Simulation summary

compound, case, theory, remark, result
hydroxylated m-ZrO2(-111) slab with 4.5 bridge-bonded OH per nm² of surface, "O atom (in ClMoO2; bonded to Mo, and to Zr of the surface; one of 2 alike) of the adsorbed product of the step O-H* + MoO2Cl2 → O-MoO2Cl* + HCl, adsorbate coverage of 0.75 per nm²", HSE06 ΔSCF on r2SCAN+rVV10 geometries, not checked against measurements; the product may have lower forms, O 1s core-level shift with respect to Mo-bound O in gaseous MoO2Cl2 -2.90 eV
"capacitor at V = 0 (film: wurtzite GaN (0001), both electrodes: ZrN (111) with N termination)", "8 cation layers, mismatch taken up by straining the rock-salt ZrN, abrupt interfaces, no domain walls", PBEsol on r2SCAN+rVV10 geometries, "the same calculation in r2SCAN+rVV10 missed its lab check; carriers spilled into the film in r2SCAN+rVV10, so barriers and fields reflect a pinned band edge, not the interface; includes any change in the interface's bonding", change in electron barrier height on polarisation reversal (pointing away from the electrode minus towards it) -1.09 eV